First-principles data

With r2SCAN+rVV10, we obtain for GeSi8C9 [I-4m2] a density of 3.57 g/cm³, an energy above competing phases of 40 meV/atom and a cohesive energy of 6.47 eV/atom.